Within r²SCAN, tetragonal ordered Ge0.5Si0.5O2 (space group I-4, tetragonal) is found to have a density of 2.98 g/cm³ and a cohesive energy of 5.69 eV/atom.